Computed values

Task: estimate the SOGGA result for Ge4Sn4SeSTe6 [I4mm] (remark: doubtful: the cell and its end members may not have kept one structure).
Answer: energy of mixing ΔE_mix (reference states: Ge2Sn2STe3 and Ge2Sn2SeTe3, both in space group P4mm) 0.661 meV/atom